crystal; space group; system; functional; average transverse strain [%]
YNbO4; I-4m2; -1% uniaxial strain along [110]; PBEsol; 0.423